β-Si3N4(0001) with surface Si-H and NH densities of 6.0 and 6.0 nm⁻², etch step (*N)2(*NH)SiH + HF(g) + NH3(g) → (*N)2SiHF···*NH2 + NH3(g) (HF adding across the Si-N back bond (to *NH), with NH3 as the proton's relay), computational cell spanning 1.50 nm² in the surface plane by transition-state theory on HSE06-D3(BJ)//r2SCAN+rVV10 with a ωB97M-V cluster correction (remark: r2SCAN+rVV10 missed its lab check on barriers) => common logarithm of the rate coefficient in s⁻¹ for crossing the barrier from the adsorbed state at 25 °C -8.0, common logarithm of the rate coefficient in s⁻¹ for crossing the barrier from the adsorbed state at 250 °C 0.2, common logarithm of the rate coefficient in s⁻¹ for crossing the barrier from the adsorbed state at 600 °C 4.5
α-cristobalite SiO2(101) surface with 4.9 single silanol groups/nm², reaction O-SiHCl2* + H2O2 → O-SiCl2(OH)* + H2O (oxidant's insertion; following O-H* + SiHCl3 → O-SiHCl2* + HCl; the grafted Si is bonded to one O of the surface), calculated in a cell of 1.63 square nanometers by transition-state theory on rev-vdW-DF2//r2SCAN+rVV10 (remark: not checked against measurements; a lower path may exist) => common logarithm of the rate coefficient in s⁻¹ for reaction from the adsorbed state at T = 300 °C 6.8, common logarithm of the rate coefficient in s⁻¹ for reaction from the adsorbed state at T = 400 °C 7.5
otherwise H-covered Ge(001)-2×1, reaction Si2H5* + H* → SiH2* + SiH4(g) (elimination from an adsorbed fragment; the group's SiH3 leaves with the other site's H, and its Si atom bonds to that site) at neighbouring atoms of two dimers in one row (Ge-Si2H5 and Ge-H), 2.56 nm² cell by transition-state theory on HSE06-D3(BJ)//r2SCAN+rVV10 with a ωB97M-V cluster correction (remark: not checked against measurements; a lower path may exist) => log10 of the rate constant in s⁻¹ at 300 °C -7.7, log10 of the rate constant in s⁻¹ at 400 °C -4.5, log10 of the rate constant in s⁻¹ at 500 °C -2.1